DFT results

Task: estimate the DFT-r2SCAN result for a substitutional C impurity at the La site in hexagonal La2O3 (N↑ − N↓ equivalent to 1 μB at q = -2 and 2 μB at q = -3, higher-lying local minimum at q = -2) (remark: one charge is never the lowest (negative U); the same atoms are lower as another defect; the carrier changes its orbital on the way; the host also self-traps holes; such barriers missed their lab check, and real ones can be far lower).
Answer: Marcus capture barrier (hole capture at charge -3) 0.58 eV

Task: estimate the DFT-PBEsol result for vacancy-compensated Y-doped Pca2₁ ZrO2, Y on 12.5% of cation sites and vacancies on 3.12% of O sites (in-plane cell vectors of the polar phase's (001) plane scaled by 0% biaxial strain, own orientation of lowest energy, one special quasi-random Zr28Y4O62 cell) (remark: not checked against measurements).
Answer: shortest edge of the pseudocubic cell 5.090 Å, middle edge of the pseudocubic cell 5.140 Å and longest edge of the pseudocubic cell 5.268 Å

Task: estimate the HSE06 on r²SCAN geometries result for Tl on Si's site at the 90° Shockley partial in Si in Fd-3m (Burgers vector 1/6⟨112⟩, line along ⟨110⟩, glide plane (111), core structure: glide set, with the double-period reconstruction, one defect per 15.4 Å of line) (remark: the same calculation in r2SCAN missed its lab check).
Answer: binding energy to the dislocation (positive if they attract, charge -1) 0.79 eV and binding energy to the dislocation (positive if they attract, charge 0) 0.80 eV

Task: estimate the DFT-r2SCAN result for Ir diffusion via vacancies in NiAl in Pm-3m (initial configuration Ir on Al site plus V(Al), ground-state pair has Ir shifted to the Ni site).
Answer: Bader charge of Ir (at the transition state) -1.36 e, magnetic moment of Ir (at the transition state) 0 μB, relaxation volume (at the transition state) 1.1 Å³, shortest Ir-Ni distance (at the transition state) 2.53 Å and shortest Ir-Al distance (at the transition state) 2.64 Å

Q: What does DFT-r2SCAN give for an O atom (bonded to 1 In, 1 Ga and 1 Zn; 1.82 Å from the defect) at interstitial H (charge +1; as a hydroxyl; nearest metals In at 2.4 Å, Zn at 2.6 Å, In at 2.6 Å, In at 2.9 Å and Ga at 3.0 Å) in a-In–Ga–Zn–O with cation ratio In:Ga:Zn = 3:1:1 (remark: such values missed their lab check; a learned potential made the glass)?
A: The quadrupole coupling C_Q of ¹⁷O is 4.08 MHz and the field-gradient asymmetry η is 0.45.

Task: estimate the ωB97M-V//ωB97X-D3(BJ) result for the reactant complex of the gas-phase ligand exchange W((CH3)3CN)2(N(CH3)2)2 + SiH2Cl2 → W((CH3)3CN)2(N(CH3)2)Cl + SiH2ClN(CH3)2 (S = 0) (remark: not checked against measurements).
Answer: enthalpy at 298 K relative to the separated reactants -24.3 kJ/mol

Task: estimate the DFT-PBEsol result for (Zn, Zr) co-doped layered hexagonal AlN with 8.33% Zn and 8.33% Zr on the cation sites, layers held flat (-3% biaxial strain relative to the wurtzite phase's (0001) plane, one Al40Zn4Zr4N48 SQS cell) (remark: the same calculation in HSE06 missed its lab check).
Answer: calculated band gap (counting any defect levels) 1.92 eV

Q: What does harmonic transition-state theory on RPBE//rev-vdW-DF2 give for the reaction Cu(P(CH3)3)(Cp)* → Cu(Cp)* + P(CH3)3* on Al-terminated θ-CuAl2(001) precovered with 16.4 H per nm² (slab area 1.83 × 10⁻¹⁴ cm² per cell) (remark: the surface itself rearranges; the layer rearranges into a higher form than its reference, and a lower one may exist; may include a further rebuilding of the surface; may be too fast, as any rise to the separated fragments isn't counted)?
A: The log10 of the reaction probability per collision from the gas (300 °C, if the layer doesn't block it) is -18.8.